r²SCAN run on Mn2CaSi2 (space group I4/mmm, tetragonal) finished: real dielectric function ε1(633 nm) = 17, ε2 at 633 nm = 23
r²SCAN run on PdBa2 (space group I41/amd, tetragonal) finished: real dielectric function ε1(633 nm) = -3.1, ε2 at 633 nm = 7.7
r²SCAN run on Ni3Ge2 (space group R-3m, rhombohedral) finished: real dielectric function ε1(633 nm) = -12, ε2 at 633 nm = 22
r²SCAN run on AuAgPd4 (space group Cmmm, orthorhombic) finished: real dielectric function ε1(633 nm) = -11, ε2 at 633 nm = 17
r²SCAN run on Zn4Pt3RhLa2 (space group P-4m2, tetragonal) finished: real dielectric function ε1(633 nm) = -3.6, ε2 at 633 nm = 17
r²SCAN run on La3Au2Zn9 (space group Immm) finished: real dielectric function ε1(633 nm) = -9.8, ε2 at 633 nm = 21
r²SCAN run on Ru7W (space group P-6m2, hexagonal) finished: real dielectric function ε1(633 nm) = -1.1, ε2 at 633 nm = 49
r²SCAN+rVV10 run on Ba5P9 (space group Fdd2, orthorhombic) finished: real dielectric function ε1(633 nm) = 9.1, ε2 at 633 nm = 3.2
r²SCAN run on InPt2Ti2 (space group P42/mnm, tetragonal) finished: real dielectric function ε1(633 nm) = -3.1, ε2 at 633 nm = 27
r²SCAN run on CaNi4Al8 (space group I4/mmm) finished: real dielectric function ε1(633 nm) = 2.4, ε2 at 633 nm = 13
r²SCAN run on AgIr2Y4 (space group R-3m, rhombohedral) finished: real dielectric function ε1(633 nm) = -3.0, ε2 at 633 nm = 15
r²SCAN run on PdZrHf2 (space group P4/mmm, tetragonal) finished: real dielectric function ε1(633 nm) = -12, ε2 at 633 nm = 26